Calculated properties

- Sc$_2$ZrO (Cmmm): r2SCAN bulk modulus 101 GPa
- LaNiRuGe$_2$ (P4/nmm): r2SCAN magnetic moment 0.00 μB/atom